[r2SCAN+rVV10] VTa (space group R-3m): heat of formation = -0.07 eV atom⁻¹
[r2SCAN+D4] PaTe2 (space group P-3m1): heat of formation = -0.98 eV atom⁻¹